Computed values

Task: estimate the GGA-PBEsol result for Sr3CaGe4 (#8).
Answer: heat of formation -0.7 eV per atom

Task: estimate the DFT-LDA result for LiAgSe (#216).
Answer: heat of formation -0.6 eV per atom

Task: estimate the PBEsol+D3(BJ) result for aluminium antimonate (#4) (remark: doubtful: it includes the strain energy of another functional's geometry).
Answer: heat of formation -1.9 eV per atom

Q: What does SevenNet-l3i5 (machine-learned potential) give for MoV2N (P4/nmm)?
A: The heat of formation is -0.3 eV per atom.

Task: estimate the GGA-PBEsol result for Fr2CuAgTiS4 (#21).
Answer: heat of formation -1.0 eV per atom

Q: What does PET-OMAD-S+D3(BJ) (machine-learned potential) give for Cs3RbPd2Te4 (C2)?
A: The heat of formation is -0.8 eV per atom.

Q: What does HSE give for La3SnN (#44) (remark: doubtful: it includes the strain energy of another functional's geometry)?
A: The heat of formation is -0.9 eV per atom.

Task: estimate the SOGGA result for Sr3CaCl8 (I4/mmm).
Answer: heat of formation -2.5 eV per atom

Q: What does r²SCAN give for Cd5S3Se2 (R-3m)?
A: The heat of formation is -0.7 eV per atom.

Task: estimate the HSE result for MgSc2Ga (Fm-3m).
Answer: heat of formation -0.4 eV per atom

Task: estimate the r2SCAN+SOC result for Ti3VAl2N2 (#156).
Answer: heat of formation -1.2 eV per atom

Q: What does PET-MAD-S 1.6 (machine-learned potential) give for Zn5CdTe5Se (#8)?
A: The heat of formation is -0.6 eV per atom.

Task: estimate the r2SCAN+rVV10 result for ScTiO (P4/nmm).
Answer: heat of formation -2.2 eV per atom

Q: What does GGA-PBEsol give for B3N2Sb (#115)?
A: The heat of formation is -0.1 eV per atom.

Q: What does HSE06+D3(BJ) give for HfTiS3Se (Cm)?
A: The heat of formation is -1.6 eV per atom.

Q: What does DFT-LDA give for Hg3SbAs2P3 (#157) (remark: doubtful: it includes the strain energy of another functional's geometry)?
A: The heat of formation is 0.2 eV per atom.